Simulation summary

Ge(100)-(2×1), with one H on each dimer atom, after replacing 0.8 H per nm² by Br, 1.28 nm² cell / r2SCAN+rVV10 (remark: from a provisional projection) / ICOHP(Br-Ge), mean for added Br bonded to 1 Ge: -5.44 eV / mean BO(Br–Ge) by ICOBI, added Br bonded to 1 Ge: 0.87